Simulation summary

When WNi3 in Pmmn is calculated with GGA-PBEsol, the E$_f$ is -0.14 eV per atom.